1. 6-layer stack of BN in Ab Ca Ab Ca Ab Bc stacking, site letters run upward through the stack, cations lowercase and anions uppercase: HSE06 on r²SCAN+rVV10 geometries (remark: not checked against measurements) calculated bandgap 5.60 eV
2. rock salt Al0.67Sc0.33N with Si on 8.33% of the cation sites and C on 8.33% of the anion sites, stress-free, one quasi-random Al28Sc16Si4C4N44 cell: r²SCAN+rVV10 (remark: the same calculation in HSE06 missed its lab check) calculated bandgap (counting any defect levels) 1.43 eV
3. Y/V co-doped tetragonal ZrO2 (P42/nmc) with 6.25% Y and 6.25% V on the cation sites, fully relaxed Zr28Y2V2O64 supercell, one special quasi-random structure: HSE06 on r²SCAN+rVV10 geometries (remark: not checked against measurements) calculated bandgap (counting any defect levels) 3.98 eV
4. rs-ZnS with 25 cation% Ca, fully relaxed Zn36Ca12S48 supercell, one special quasi-random structure: LDA (remark: the same calculation in HSE06 missed its lab check) calculated bandgap (counting any defect levels) 1.69 eV
5. tetragonal (P42/nmc) HfO2 with Y on 12.5% of the cation sites and compensating vacancies on 3.12% of the O sites, clamped to the polar phase's (001) plane at -2% biaxial strain, in its own lowest orientation, one quasi-random Hf28Y4O62 cell: HSE06 on r²SCAN+rVV10 geometries (remark: not checked against measurements; the tetragonal cell is distorted, and is tetragonal only on average) calculated bandgap (counting any defect levels) 5.98 eV
6. perovskite SrZrO3 with 2 substitutional Nd_Sr and 1 V_Sr in 8 formula units, min-energy config. found, stress = 0, SG Pm: DD-PBE0 on r²SCAN+rVV10 geometries (remark: not checked against measurements; 4f levels left out) calculated bandgap 5.82 eV
7. wurtzite GaN with Sb on 16.7% of the cation sites, stress-free, one quasi-random Ga40Sb8N48 cell, lowest unconstrained path found for polarization reversal in 48 formula units: HSE06 on r²SCAN+rVV10 geometries (remark: the saddle is unconfirmed) calculated bandgap (at the transition state) 0.78 eV
8. antipolar o-Hf0.5Zr0.5O2 (Pbca) with 3.12% of cation sites occupied by Ge and 3.12% by Ce, fully relaxed Hf15Zr15GeCeO64 supercell, one special quasi-random structure: r2SCAN (remark: not checked against measurements) calculated bandgap (counting any defect levels) 2.39 eV
9. polar orthorhombic (Pca21) HfO2 with Al on 12.5% of the cation sites and W on 6.25% of the cation sites, stress-free, one quasi-random Hf26Al4W2O64 cell, uniform polarization reversal with oxygen crossing the cation planes, through Pbcm: HSE06 on r²SCAN+rVV10 geometries calculated bandgap (at the transition state) 3.27 eV
10. layered hexagonal (held flat) AlN with Fe on 16.7% of the cation sites, stress-free, one quasi-random Al40Fe8N48 cell: HSE06 on r²SCAN+rVV10 geometries (remark: this method missed its lab check; an electronic state is unsure) calculated bandgap (counting any defect levels) 0.67 eV
11. antipolar o-HfO2 (Pbca) with 6.25% of cation sites occupied by Ca and 12.5% by Nb, fully relaxed Hf26Nb4Ca2O64 supercell, one special quasi-random structure: LDA (remark: not checked against measurements) calculated bandgap (counting any defect levels) 2.63 eV
12. (Sr, Ti)-codoped w-AlN with Sr on 8.33% and Ti on 8.33% of cation sites, stress-free, single Al40Sr4Ti4N48 special quasirandom structure, lowest-barrier path found without constraints for polarization reversal in 48 formula units: HSE06 on r²SCAN+rVV10 geometries calculated bandgap (at the transition state) 2.63 eV